RPBE gives N diffusion in bulk hcp Ru (remark: the same calculation in r2SCAN missed its lab check) an activation enthalpy of diffusion, including any defect formation enthalpy of 0.88 eV.